Simulation summary

Task: estimate the PET-OMAD-S+D3(BJ) (machine-learned potential) result for SSe5Zn6 (Cm).
Answer: shear modulus (Hill average) 28.79 GPa, Young's modulus (Hill average) 75.97 GPa, Poisson's ratio (Hill average) 0.319, longitudinal speed of sound in a polycrystal 4.496 km/s, transverse speed of sound in a polycrystal 2.317 km/s and elastic Debye temperature 279.4 K

Task: estimate the HSE06@PBE result for NaNO2 (Imm2) (+1.6% uniaxial strain along [010]).
Answer: calculated band gap 4.42 eV
In the lab, unstrained NaNO2 (Imm2) shows an optical gap of 3.14 eV (single crystal, 298 K, approximate, optical absorption edge).

Task: estimate the GGA-PBE result for AlCo3 (P-3m1) (-3% uniaxial strain along [11-20]).
Answer: density of states within about 0.4 eV of the Fermi level 0.991 states/eV per atom, largest spin moment on one atom 1.721 μB, energy relative to the unstrained cell 8.283 meV/atom and uniaxial stress, positive in tension -8.083 GPa

Q: What does MACE-MPA-0 (machine-learned potential) give for C4Hf2NbTa (C2/m) (+3% biaxial strain in the (001) plane)?
A: The volume is 12.3 Å³ per atom.